DFT results

formula; space group; method; Debye mean of the sound speeds [km/s]; highest sound speed in any direction [km/s]; lowest sound speed in any direction [km/s]; acoustic impedance of a polycrystal [MRayl]; least lattice thermal conductivity at 300 K by Cahill's model [W/(m K)]
KZnCrO4F; Pna21; DFT (r2SCAN); 3.05; 5.11; 2.45; 15.8; 0.85
YGeAsO6; P312; DFT (r2SCAN); 4.52; 8.41; 3.35; 40.8; 1.35
Li2YScC2; R3m; DFT (r2SCAN); 4.34; 8.17; 3.24; 24.3; 1.18
Mg3Zn3Mn2Mo7ON14; P3m1; DFT (r2SCAN); 4.88; 8.56; 3.62; 56.6; 1.51
ordered K1.5Na0.5MgSiO4; Pca2_1; r2SCAN+rVV10; 3.97; 6.88; 2.89; 18.0; 1.11
AgScS2; P3m1; r2SCAN+rVV10; 2.16; 5.43; 1.22; 21.0; 0.60
cubic BAs; F-43m; r2SCAN+rVV10; 5.61; 8.24; 4.61; 41.4; 1.36
Cs2Ag2Cu2TaVTe8; P2_1; r2SCAN+rVV10; 1.40; 2.72; 0.88; 13.7; 0.26
ScAsS3; Pnma; r2SCAN+rVV10; 2.76; 5.78; 1.95; 12.5; 0.61
ThNiSn; P6_3mc; DFT (r2SCAN); 2.56; 4.38; 1.97; 40.7; 0.57
VOF; I4/m; r2SCAN+U; 3.23; 8.10; 1.46; 22.2; 1.02
AlTi(BO3)2; R-3; r2SCAN+U; 5.97; 11.24; 4.31; 36.0; 1.72